Computed values

Within LAK on r2SCAN geometries, an O atom (bonded to 2 In and 2 Ga; 3.42 Å from the defect) at an O vacancy (charge +2; the missing O was bonded to 3 In and 1 Ga; nearest metals Ga at 2.1 Å, In at 2.5 Å, In at 2.5 Å, In at 2.6 Å and Zn at 2.8 Å) in amorphous In-Ga-Zn oxide (In:Ga:Zn = 4:1:1) (remark: such values missed their lab check; a learned potential made the glass) is found to have a C_Q(¹⁷O) of 3.21 MHz.

An O atom (bonded to 1 In and 3 Zn; 2.46 Å from the defect) at an O vacancy holding one H (charge +1; as H on metal; the missing O was bonded to 2 In and 2 Zn; nearest metals In at 2.0 Å, Zn at 2.2 Å, Zn at 2.2 Å, In at 2.6 Å and Zn at 3.2 Å) in amorphous InGaZnO4 was studied in r2SCAN (remark: such values missed their lab check; a learned potential made the glass), where its C_Q(¹⁷O) equals 1.83 MHz and its EFG asymmetry parameter η equals 0.53.

Within HSE06 on r2SCAN geometries, an O atom (neighbours Zn at 1.88 Å (which has 4 O), Zn at 1.94 Å (3 O), In at 2.11 Å (5 O), Zn at 2.41 Å (5 O); 3.21 Å from the defect) at an O vacancy (charge 0; the missing O was bonded to 1 Ga and 3 Zn; nearest metals Zn at 1.5 Å, Zn at 1.6 Å, Zn at 1.9 Å, Ga at 2.6 Å and Zn at 3.1 Å) in amorphous In-Ga-Zn oxide (In:Ga:Zn = 1:3:6) (remark: such values missed their lab check; a learned potential made the glass; includes a lasting rearrangement of the glass) is found to have a C_Q(¹⁷O) of 4.37 MHz and an EFG asymmetry parameter η of 0.51.

Within HSE06 on r2SCAN geometries, an O atom (bonded to 3 Ga; 2.84 Å from the defect) at an O vacancy holding one H (charge +1; as H on metal; the missing O was bonded to 3 Ga; nearest metals Ga at 1.8 Å, Ga at 2.0 Å, Ga at 2.1 Å, Ga at 2.8 Å and Ga at 3.4 Å) in amorphous indium gallium zinc oxide with an atomic ratio of In:Ga:Zn = 1:4:1 (remark: such values missed their lab check; a learned potential made the glass) is found to have a C_Q(¹⁷O) of 5.90 MHz.

An O atom (bonded to 3 In and 1 Zn at 1.97 to 2.30 Å) in amorphous In-Ga-Zn oxide (In:Ga:Zn = 1:1:2) (defect-free, quenched sample 2) was studied in r2SCAN (remark: such values missed their lab check; a learned potential made the glass), where its C_Q(¹⁷O) equals 2.88 MHz and its EFG asymmetry parameter η equals 0.74.

Within r2SCAN, an O atom (bonded to 2 In and 1 Ga; 1.80 Å from the defect) at interstitial H (charge +1; as a hydroxyl; nearest metals Zn at 2.4 Å, In at 2.5 Å, In at 2.7 Å, Ga at 3.0 Å and In at 3.0 Å) in amorphous indium gallium zinc oxide with an atomic ratio of In:Ga:Zn = 3:1:2 (remark: such values missed their lab check; a learned potential made the glass) is found to have a C_Q(¹⁷O) of 3.92 MHz and an EFG asymmetry parameter η of 0.69.

Within LAK on r2SCAN geometries, an O atom (bonded to 2 In and 2 Zn; 2.86 Å from the defect) at interstitial H (charge +1; as a hydroxyl; nearest metals In at 2.5 Å, Ga at 2.7 Å, In at 2.7 Å, In at 2.9 Å and Ga at 2.9 Å) in amorphous indium gallium zinc oxide with an atomic ratio of In:Ga:Zn = 2:1:2 (remark: such values missed their lab check; a learned potential made the glass) is found to have a C_Q(¹⁷O) of -2.45 MHz.

An O atom (bonded to 1 In, 1 Ga and 2 Zn at 1.86 to 2.24 Å) in amorphous indium gallium zinc oxide with an atomic ratio of In:Ga:Zn = 2:1:1 (defect-free, quenched sample 2) was studied in r2SCAN with semicore states (remark: such values missed their lab check; a learned potential made the glass), where its C_Q(¹⁷O) equals -2.01 MHz.

An O atom (bonded to 1 In, 1 Ga and 1 Zn; 3.52 Å from the defect) at an O vacancy (charge 0; the missing O was bonded to 2 In, 1 Ga and 1 Zn; nearest metals Ga at 1.6 Å, In at 1.7 Å, Zn at 2.1 Å, In at 2.5 Å and In at 3.5 Å) in amorphous In-Ga-Zn oxide (In:Ga:Zn = 2:3:1) was studied in LAK on r2SCAN geometries (remark: such values missed their lab check; a learned potential made the glass), where its C_Q(¹⁷O) equals 4.64 MHz.

Within r2SCAN with semicore states, an O atom (bonded to 2 In and 1 Ga at 1.89 to 2.31 Å) in amorphous In-Ga-Zn oxide (In:Ga:Zn = 2:2:1) (defect-free, quenched sample 1) (remark: such values missed their lab check; a learned potential made the glass) is found to have a C_Q(¹⁷O) of -3.67 MHz.

Within LAK on r2SCAN geometries, an O atom (bonded to 3 In and 1 Zn; 3.40 Å from the defect) at an O vacancy holding two H (charge +2; as one H on metal and a hydroxyl; the missing O was bonded to 4 In; nearest metals In at 1.9 Å, In at 2.2 Å, In at 2.3 Å, In at 2.3 Å and Zn at 3.5 Å) in a-InZnO (In:Zn = 1:1) (remark: such values missed their lab check; a learned potential made the glass) is found to have a C_Q(¹⁷O) of -3.26 MHz.

An O atom (bonded to 1 Ga and 3 Zn at 1.83 to 2.07 Å) in a-GaZnO (Ga:Zn = 1:1) (defect-free, quenched sample 1) was studied in r2SCAN (remark: such values missed their lab check; a learned potential made the glass), where its C_Q(¹⁷O) equals 2.76 MHz and its EFG asymmetry parameter η equals 0.74.